DFT results

formula, symmetry, case, theory, 50% thermal conductivity accumulation frequency at 100 nm grain size [1/cm], 90% thermal conductivity accumulation frequency at 100 nm grain size [1/cm]
BiAlTeO6, No. 149, at a temperature of 600 K, r2SCAN, 98, 409
MgScGaO4, No. 74, at a temperature of 600 K, r2SCAN, 115, 295
Ba3AgBiO6, R-3c, at 300 K, r2SCAN, 58, 238
Cu3PSe2S2, Pmn21, at 300 K, r2SCAN, 42, 86
Mg2Ta2VO8, No. 15, at a temperature of 600 K, r2SCAN+U, 67, 361
La2CrSbO7, Imma, at 300 K, r2SCAN+U, 74, 241
Ba2Co(AsO4)2, P-1, at 300 K, r2SCAN+U, 52, 183
ZnCrRhO4, No. 74, at a temperature of 600 K, r2SCAN+U, 103, 253